Task: estimate the RPBE ΔSCF on r²SCAN+rVV10 geometries result for a surface Rh atom (bonded to 9 Rh, and to S of the adsorbate; 0.1 Å above the adsorbate-free surface's top heavy atom) beside intact adsorbed COS on bare Rh(111) (coverage 1.01 per nm²) (remark: its lab check passed, but had no case like this; at best metastable, as a reacted form is lower).
Answer: Rh 3d5/2 binding energy (referenced to the Fermi level, calibrated to one measured line) 307.02 eV and Rh 3d5/2 CLS relative to the substrate component -0.20 eV